First-principles data

Formula  Symmetry  Functional  Remark  Result
MgCd2ZnTe4  I-4  r²SCAN + spin-orbit coupling  -  carrier concentration n = p in the undoped material at 900 K 1.6e+15 cm⁻³
Sn2Mg6Si  Immm  r²SCAN + spin-orbit coupling  The undoped crystal's own electrons and holes change the coefficient by 10 μV/K or more up to 10¹⁸ per cm³ at 300 K, up to 10¹⁹ at 600 K and up to 10²⁰ at 900 K, and the second set's often at heavier doping and lower temperature too. Those values, of which some even have their sign reversed, hang on the gap, and on giving electrons and holes the same relaxation time. r2SCAN usually makes a gap too narrow. HSE06 gives these bands a gap of 0.26 eV  carrier concentration n = p in the undoped material at 300 K 1.9e+17 cm⁻³; carrier concentration n = p in the undoped material at 600 K 5.7e+18 cm⁻³; carrier concentration n = p in the undoped material at 900 K 2.5e+19 cm⁻³
InBi2S4F  C2/m  r²SCAN + spin-orbit coupling  -  carrier concentration n = p in the undoped material at 900 K 6.6e+15 cm⁻³
marcasite FeS2  Pnnm  r²SCAN + spin-orbit coupling  The undoped crystal's own electrons and holes change the coefficient by 10 μV/K or more up to 10¹⁸ per cm³ at 900 K, and the second set's often at heavier doping and lower temperature too. Those values hang on the gap, and on giving electrons and holes the same relaxation time. r2SCAN usually makes a gap too narrow. HSE06 gives these bands a gap of 2.24 eV  carrier concentration n = p in the undoped material at 600 K 1.4e+15 cm⁻³; carrier concentration n = p in the undoped material at 900 K 2.6e+17 cm⁻³
Sn2Mg3Ba  C2/m  HSE06 + spin-orbit coupling  -  carrier concentration n = p in the undoped material at 300 K 3.2e+20 cm⁻³; carrier concentration n = p in the undoped material at 600 K 3.8e+20 cm⁻³; carrier concentration n = p in the undoped material at 900 K 4.8e+20 cm⁻³
Mo2CuSbO8  C2/c  HSE06 + spin-orbit coupling  -  carrier concentration n = p in the undoped material at 900 K 1.6e+17 cm⁻³
SrCaZnSb2  Cmc21  HSE06 + spin-orbit coupling  -  carrier concentration n = p in the undoped material at 300 K 1.7e+15 cm⁻³; carrier concentration n = p in the undoped material at 600 K 2.9e+17 cm⁻³; carrier concentration n = p in the undoped material at 900 K 2.2e+18 cm⁻³
Sn2Be2AsP3  C2  r²SCAN + spin-orbit coupling  The undoped crystal's own electrons and holes change the coefficient by 10 μV/K or more up to 10¹⁸ per cm³ at 900 K, and the second set's often at heavier doping and lower temperature too. Those values hang on the gap, and on giving electrons and holes the same relaxation time. r2SCAN usually makes a gap too narrow. HSE06 gives these bands a gap of 1.44 eV  carrier concentration n = p in the undoped material at 600 K 1.6e+15 cm⁻³; carrier concentration n = p in the undoped material at 900 K 1e+17 cm⁻³
ScBiTe3  R3m  HSE06 + spin-orbit coupling  -  carrier concentration n = p in the undoped material at 300 K 1.5e+18 cm⁻³; carrier concentration n = p in the undoped material at 600 K 6.9e+18 cm⁻³; carrier concentration n = p in the undoped material at 900 K 1.8e+19 cm⁻³
RhNbGe  Pnma  r²SCAN + spin-orbit coupling  The undoped crystal's own electrons and holes change the coefficient by 10 μV/K or more up to 10²¹ per cm³ at 300 K, up to 10²¹ at 600 K and up to 10²¹ at 900 K, and the second set's often at heavier doping and lower temperature too. Those values hang on the overlap, and on giving electrons and holes the same relaxation time. HSE06 gives these bands no gap  carrier concentration n = p in the undoped material at 300 K 4.6e+20 cm⁻³; carrier concentration n = p in the undoped material at 600 K 6.4e+20 cm⁻³; carrier concentration n = p in the undoped material at 900 K 9.5e+20 cm⁻³
Sr2CuZn2P3  P63/mmc  r²SCAN + spin-orbit coupling  The undoped crystal's own electrons and holes change the coefficient by 10 μV/K or more up to 10¹⁹ per cm³ at 600 K and up to 10²⁰ at 900 K, and the second set's often at heavier doping and lower temperature too. Those values hang on the gap, and on giving electrons and holes the same relaxation time. r2SCAN usually makes a gap too narrow. HSE06 gives these bands a gap of 0.81 eV  carrier concentration n = p in the undoped material at 300 K 2.6e+16 cm⁻³; carrier concentration n = p in the undoped material at 600 K 2.5e+18 cm⁻³; carrier concentration n = p in the undoped material at 900 K 1.6e+19 cm⁻³
pyrite-type palladium pernitride  -  HSE06 + spin-orbit coupling  -  carrier concentration n = p in the undoped material at 300 K 3e+18 cm⁻³; carrier concentration n = p in the undoped material at 600 K 4.2e+19 cm⁻³; carrier concentration n = p in the undoped material at 900 K 1.5e+20 cm⁻³
Rh5Sc2GeB2  P4/mbm  r²SCAN + spin-orbit coupling  The undoped crystal's own electrons and holes change the coefficient by 10 μV/K or more up to 10²¹ per cm³ at 300 K, up to 10²¹ at 600 K and up to 10²¹ at 900 K, and the second set's often at heavier doping and lower temperature too. Those values, of which some even have their sign reversed, hang on the overlap, and on giving electrons and holes the same relaxation time. r2SCAN can close a real gap. HSE06 gives these bands no gap  carrier concentration n = p in the undoped material at 300 K 5e+21 cm⁻³; carrier concentration n = p in the undoped material at 600 K 5e+21 cm⁻³; carrier concentration n = p in the undoped material at 900 K 5.1e+21 cm⁻³
GeAs4Se7  P-3m1  r²SCAN + spin-orbit coupling  The undoped crystal's own electrons and holes change the coefficient by 10 μV/K or more up to 10¹⁹ per cm³ at 600 K and up to 10²⁰ at 900 K, and the second set's often at heavier doping and lower temperature too. Those values, of which some even have their sign reversed, hang on the gap, and on giving electrons and holes the same relaxation time. r2SCAN usually makes a gap too narrow. HSE06 gives these bands a gap of 0.66 eV  carrier concentration n = p in the undoped material at 300 K 2.5e+15 cm⁻³; carrier concentration n = p in the undoped material at 600 K 8.2e+17 cm⁻³; carrier concentration n = p in the undoped material at 900 K 7.9e+18 cm⁻³
ScCuOSe  P4/nmm  r²SCAN + spin-orbit coupling  -  carrier concentration n = p in the undoped material at 900 K 7.7e+16 cm⁻³
CaSrBa2Te4  P2/m  r²SCAN + spin-orbit coupling  -  carrier concentration n = p in the undoped material at 900 K 2.7e+15 cm⁻³
Mo2Te3Se  P3m1  r²SCAN + spin-orbit coupling  The undoped crystal's own electrons and holes change the coefficient by 10 μV/K or more up to 10¹⁸ per cm³ at 600 K and up to 10¹⁹ at 900 K, and the second set's often at heavier doping and lower temperature too. Those values, of which some even have their sign reversed, hang on the gap, and on giving electrons and holes the same relaxation time. r2SCAN usually makes a gap too narrow. HSE06 gives these bands a gap of 0.94 eV  carrier concentration n = p in the undoped material at 300 K 2e+14 cm⁻³; carrier concentration n = p in the undoped material at 600 K 3.1e+17 cm⁻³; carrier concentration n = p in the undoped material at 900 K 5.1e+18 cm⁻³
HgMgSe2  Cm  HSE06 + spin-orbit coupling  -  carrier concentration n = p in the undoped material at 900 K 3.8e+15 cm⁻³
CuTaS3  Pnma  r²SCAN + spin-orbit coupling  The undoped crystal's own electrons and holes change the coefficient by 10 μV/K or more up to 10¹⁹ per cm³ at 600 K and up to 10²⁰ at 900 K, and the second set's often at heavier doping and lower temperature too. Those values, of which some even have their sign reversed, hang on the gap, and on giving electrons and holes the same relaxation time. r2SCAN usually makes a gap too narrow. HSE06 gives these bands a gap of 1.15 eV  carrier concentration n = p in the undoped material at 300 K 9.7e+14 cm⁻³; carrier concentration n = p in the undoped material at 600 K 1e+18 cm⁻³; carrier concentration n = p in the undoped material at 900 K 1.3e+19 cm⁻³
AlInSrTe4  P4/nbm  r²SCAN + spin-orbit coupling  The undoped crystal's own electrons and holes change the coefficient by 10 μV/K or more up to 10¹⁸ per cm³ at 900 K, and the second set's often at heavier doping and lower temperature too. Those values hang on the gap, and on giving electrons and holes the same relaxation time. r2SCAN usually makes a gap too narrow. HSE06 gives these bands a gap of 1.27 eV  carrier concentration n = p in the undoped material at 600 K 3.6e+15 cm⁻³; carrier concentration n = p in the undoped material at 900 K 1.6e+17 cm⁻³
AgCuCdSnSe4  I-4  r²SCAN + spin-orbit coupling  The undoped crystal's own electrons and holes change the coefficient by 10 μV/K or more up to 10¹⁹ per cm³ at 300 K, up to 10²⁰ at 600 K and up to 10²⁰ at 900 K, and the second set's often at heavier doping and lower temperature too. Those values, of which some even have their sign reversed, hang on the gap, and on giving electrons and holes the same relaxation time. r2SCAN usually makes a gap too narrow. HSE06 gives these bands a gap of 0.56 eV  carrier concentration n = p in the undoped material at 300 K 8.7e+17 cm⁻³; carrier concentration n = p in the undoped material at 600 K 4.8e+18 cm⁻³; carrier concentration n = p in the undoped material at 900 K 1.5e+19 cm⁻³
zinc-blende cadmium selenide  -  r²SCAN + spin-orbit coupling  The undoped crystal's own electrons and holes change the coefficient by 10 μV/K or more up to 10¹⁸ per cm³ at 900 K, and the second set's often at heavier doping and lower temperature too. Those values hang on the gap, and on giving electrons and holes the same relaxation time. r2SCAN usually makes a gap too narrow. HSE06 gives these bands a gap of 1.39 eV  carrier concentration n = p in the undoped material at 600 K 1.4e+15 cm⁻³; carrier concentration n = p in the undoped material at 900 K 6.4e+16 cm⁻³
CoGeS  P21/c  r²SCAN + spin-orbit coupling  The undoped crystal's own electrons and holes change the coefficient by 10 μV/K or more up to 10¹⁸ per cm³ at 300 K, up to 10²⁰ at 600 K and up to 10²⁰ at 900 K, and the second set's often at heavier doping and lower temperature too. Those values hang on the gap, and on giving electrons and holes the same relaxation time. r2SCAN usually makes a gap too narrow. HSE06 gives these bands a gap of 0.39 eV  carrier concentration n = p in the undoped material at 300 K 1.5e+18 cm⁻³; carrier concentration n = p in the undoped material at 600 K 3.5e+19 cm⁻³; carrier concentration n = p in the undoped material at 900 K 1.4e+20 cm⁻³
InF2  C2/c  r²SCAN + spin-orbit coupling  -  carrier concentration n = p in the undoped material at 900 K 1.9e+16 cm⁻³
VCuK2S4  Fddd  r²SCAN + spin-orbit coupling  The undoped crystal's own electrons and holes change the coefficient by 10 μV/K or more up to 10¹⁸ per cm³ at 900 K, and the second set's often at heavier doping and lower temperature too. Those values hang on the gap, and on giving electrons and holes the same relaxation time. r2SCAN usually makes a gap too narrow. HSE06 gives these bands a gap of 2.29 eV  carrier concentration n = p in the undoped material at 900 K 1.3e+17 cm⁻³
IrSbP  P21/c  HSE06 + spin-orbit coupling  -  carrier concentration n = p in the undoped material at 900 K 4.9e+16 cm⁻³
Ca2Ba2Sb2S  I4/mmm  r²SCAN + spin-orbit coupling  The undoped crystal's own electrons and holes change the coefficient by 10 μV/K or more up to 10¹⁹ per cm³ at 900 K, and the second set's often at heavier doping and lower temperature too. Those values hang on the gap, and on giving electrons and holes the same relaxation time. r2SCAN usually makes a gap too narrow. HSE06 gives these bands a gap of 0.88 eV  carrier concentration n = p in the undoped material at 600 K 3.2e+16 cm⁻³; carrier concentration n = p in the undoped material at 900 K 6.9e+17 cm⁻³
Cd2SnGeAs4  I-4  r²SCAN + spin-orbit coupling  The undoped crystal's own electrons and holes change the coefficient by 10 μV/K or more up to 10¹⁸ per cm³ at 300 K, up to 10¹⁹ at 600 K and up to 10²⁰ at 900 K, and the second set's often at heavier doping and lower temperature too. Those values, of which some even have their sign reversed, hang on the gap, and on giving electrons and holes the same relaxation time. r2SCAN usually makes a gap too narrow. HSE06 gives these bands a gap of 0.39 eV  carrier concentration n = p in the undoped material at 300 K 1.7e+17 cm⁻³; carrier concentration n = p in the undoped material at 600 K 1.1e+18 cm⁻³; carrier concentration n = p in the undoped material at 900 K 3.4e+18 cm⁻³
ZnCaGe  P63/mmc  HSE06 + spin-orbit coupling  -  carrier concentration n = p in the undoped material at 300 K 6e+19 cm⁻³; carrier concentration n = p in the undoped material at 600 K 9.2e+19 cm⁻³; carrier concentration n = p in the undoped material at 900 K 1.4e+20 cm⁻³
GaInCu2Se4  I-4  r²SCAN + spin-orbit coupling  The undoped crystal's own electrons and holes change the coefficient by 10 μV/K or more up to 10¹⁹ per cm³ at 600 K and up to 10²⁰ at 900 K, and the second set's often at heavier doping and lower temperature too. Those values, of which some even have their sign reversed, hang on the gap, and on giving electrons and holes the same relaxation time. r2SCAN usually makes a gap too narrow. HSE06 gives these bands a gap of 1.03 eV  carrier concentration n = p in the undoped material at 300 K 1.5e+16 cm⁻³; carrier concentration n = p in the undoped material at 600 K 7.7e+17 cm⁻³; carrier concentration n = p in the undoped material at 900 K 4e+18 cm⁻³
Ag2HgSiTeS3  Cm  HSE06 + spin-orbit coupling  -  carrier concentration n = p in the undoped material at 600 K 8.2e+14 cm⁻³; carrier concentration n = p in the undoped material at 900 K 5.6e+16 cm⁻³
AgBiS2  R-3m  r²SCAN + spin-orbit coupling  The undoped crystal's own electrons and holes change the coefficient by 10 μV/K or more up to 10¹⁹ per cm³ at 600 K and up to 10²⁰ at 900 K, and the second set's often at heavier doping and lower temperature too. Those values hang on the gap, and on giving electrons and holes the same relaxation time. r2SCAN usually makes a gap too narrow. HSE06 gives these bands a gap of 0.67 eV  carrier concentration n = p in the undoped material at 300 K 1.3e+16 cm⁻³; carrier concentration n = p in the undoped material at 600 K 2e+18 cm⁻³; carrier concentration n = p in the undoped material at 900 K 1.5e+19 cm⁻³